Calculated properties

We ran SCAN on AsIr4Sb3Se4 in R3 (remark: doubtful: it includes the strain energy of another functional's geometry) and found that its enthalpy of mixing ΔH_mix from the P213 end members IrSbSe and IrAsSe is 22.31 meV atom⁻¹.